First-principles data

Task: estimate the r2SCAN+rVV10 result for one NO molecule in amorphous phase of As$_{2}$Se$_{3}$ (static geometry at the minimum-energy site of one simulation cell, centre 2.8 Å from the closest atom of the guest-free glass, closest contact N···Se = 2.75 Å) (remark: a learned potential made the glass; the search can miss sites where the gas takes an electron or reacts).
Answer: Bader charge q$_{mol}$ of the molecule -0.18 e, spin moment on the molecule normalized to the free-molecule value 0.90, molecular bond distance d$_{mol}$ 1.175 angstrom, max. glass-atom displacement 0.68 angstrom and glass strain energy 0.08 eV